DFT results

formula & symmetry & case & method & computed band gap [eV] \\
\hline
SrGa₄ & I4/mmm & (100) face, 6.6 Å film & PBEsol & 0.0 \\